DFT results

Compound, Symmetry, System, Theory, Remark, Substitution energy [eV]
In3MgCa4, "R-3m, rhombohedral", "gallium-for-indium substitution (14-fold site), site fraction 1/12", vdW-DF-cx, doubtful: it includes the strain energy of another functional's geometry, 0.17
beta-lead(IV) oxide, -, "tungsten-for-lead substitution, site fraction 1/8", r²SCAN+rVV10, -, -5.07
Ru2Ca2O7, "I41/amd, tetragonal", "arsenic-for-ruthenium substitution, site fraction 1/8", MACE-MPA-0 (machine-learned potential), -, -1.07
In2BNP2, "P3m1, trigonal", "germanium-for-boron substitution, site fraction 1/4", optB88-vdW, doubtful: it includes the strain energy of another functional's geometry, 0.21
TiZr3Hf2N6, "C2/m, monoclinic", "scandium-for-hafnium substitution, site fraction 1/6", PET-OMat-S (machine-learned potential), -, -0.49
SnPt4S10, P-1, "Fe substituting for Pt (site 2 of 2), 1 in 8", r²SCAN+rVV10, doubtful, 0.61
Ir2La3, "R-3, rhombohedral", "barium-for-lanthanum substitution (14-fold site), site fraction 1/18", PBEsol, -, 0.98
Pd5YMgP2, "P4/mmm, tetragonal", "cobalt-for-palladium substitution (14-fold site), site fraction 1/20", r2SCAN, doubtful, 1.51
Ga7NP3As3, "Cm, monoclinic", "silicon-for-phosphorus substitution (site 2 of 3), site fraction 1/9", MACE-MPA-0+D3(BJ) (machine-learned potential), "doubtful: the cells may differ in a second way, such as a distortion that only some of them made, so their differences needn't come from the stated change", 0.95
chalcopyrite copper indium telluride, -, "tantalum-for-indium substitution, site fraction 1/8", LDA, doubtful: it includes the strain energy of another functional's geometry, 2.84
GaCaSrSi, "Amm2, orthorhombic", "sodium-for-calcium substitution, site fraction 1/7", r2SCAN, -, 1.06
VTaO5, "P4/nmm, tetragonal", "germanium-for-vanadium substitution, site fraction 1/4", r2SCAN, -, 4.87